1. cubic BaO(100)/cubic ZnS(100) stack: r2SCAN+rVV10 with HSE06 band edges VBM of BaO relative to ZnS -0.286 eV, CBM of BaO relative to ZnS -0.463 eV
2. tetragonal AlInAs2(112) [zincblende (110)]/tetragonal Bi2O2Se(103) stack: r2SCAN+rVV10 with HSE06 band edges VBM of AlInAs2 relative to Bi2O2Se 0.531 eV, CBM of AlInAs2 relative to Bi2O2Se 0.980 eV
3. tetragonal LaOF(100)/tetragonal AlInAs2(100) [zincblende (110)] stack: r2SCAN+rVV10 with HSE06 band edges VBM of LaOF relative to AlInAs2 -3.06 eV, CBM of LaOF relative to AlInAs2 1.94 eV
4. I4/mmm Sr3Ti2O7(001) on F-43m ZnS(100): r2SCAN+rVV10 with HSE06 band edges VBM of Sr3Ti2O7 relative to ZnS -0.924 eV, CBM of Sr3Ti2O7 relative to ZnS -0.876 eV
5. monoclinic As2Te3(100)/hexagonal CdS(10-10) stack: r2SCAN+rVV10 with HSE06 band edges VBM of As2Te3 relative to CdS 1.53 eV, CBM of As2Te3 relative to CdS 0.00363 eV
6. tetragonal GeO2(100)/trigonal BaMg2P2(10-11) stack: r2SCAN+rVV10 with HSE06 band edges VBM of GeO2 relative to BaMg2P2 -3.53 eV, CBM of GeO2 relative to BaMg2P2 -1.54 eV
7. rhombohedral Al2O3(0001)/cubic Ge(111) stack: r2SCAN+rVV10 with HSE06 band edges VBM of Al2O3 relative to Ge -3.42 eV, CBM of Al2O3 relative to Ge 4.10 eV [measured: the interface of Ge with Al2O3: conduction band offset 2.1 eV (Al2O3's edge is the higher, film, oxide grown by ALD, internal photoemission)]
8. tetragonal BiOF(001)/zinc-blende ZnTe(100) stack: r2SCAN+rVV10 with HSE06 band edges VBM of BiOF relative to ZnTe -3.01 eV, CBM of BiOF relative to ZnTe -0.846 eV